DFT results

formula; space group; system; functional; result
wurtzite CdS; P63mc; Co on Cd's site; r²SCAN+rVV10; "d_min(Co–S), q = 0 2.31 Å; Co off-site displacement, q = 0 0.02 Å"
molybdenite (molybdenum(IV) sulfide); P6₃/mmc, #194; cobalt substituting for molybdenum; DD-RSH-CAM; "d_min(Co–S), q = 0 2.42 Å; Co off-site displacement, q = 0 0.06 Å; d_min(Co–S), q = -1 2.42 Å; Co off-site displacement, q = -1 0.04 Å; d_min(Co–S), q = -2 2.42 Å; Co off-site displacement, q = -2 0.03 Å"